When YNi3Zn2 (space group P6/mmm) is calculated with HISS, the density of states within about 0.2 eV of the Fermi level is 0.383 states/eV per atom.
When Sc2AuAl (space group P4/mmm) is calculated with r²SCAN, the density of states within about 0.2 eV of the Fermi level is 0.532 states/eV per atom, the mean Fermi velocity is 4.340 10⁵ m/s, the Drude plasma energy (mean over directions) is 4.263 eV, the Drude plasma energy (in the basal plane) is 3.986 eV, the Drude plasma energy (along c) is 4.770 eV and the resistivity times mean free path, ρλ (mean over directions) is 14.66 10⁻¹⁶ Ω m².
We ran r2SCAN+SOC on Pd5In (space group P4/mmm) (on the lattice of Au5In) and found that its density of states within about 0.2 eV of the Fermi level is 1.083 states/eV per atom.
When dimolybdenum nitride (space group Pmmn) is calculated with LDA, the density of states within about 0.2 eV of the Fermi level is 0.374 states/eV per atom.
When alpha-titanium (space group P6_3/mmc) is calculated with HSE06, the density of states within about 0.2 eV of the Fermi level is 0.564 states/eV per atom and the mean Fermi velocity is 4.223 10⁵ m/s.
We ran PBEsol on La2Fe2Al2C (space group C2/m) and found that its density of states within about 0.2 eV of the Fermi level is 0.742 states/eV per atom, its shear modulus (Hill average) is 32.52 GPa, its Young's modulus (Hill average) is 85.35 GPa, its Poisson's ratio (Hill average) is 0.312, its longitudinal speed of sound in a polycrystal is 4.471 km/s and its transverse speed of sound in a polycrystal is 2.335 km/s.
We ran HSE06 on La2RuP (space group Amm2) and found that its density of states within about 0.2 eV of the Fermi level is 0.492 states/eV per atom and its mean Fermi velocity is 3.987 10⁵ m/s.
When Hf3S2Se3Te (space group P3m1) is calculated with PBEsol, the density of states within about 0.2 eV of the Fermi level is 0.185 states/eV per atom.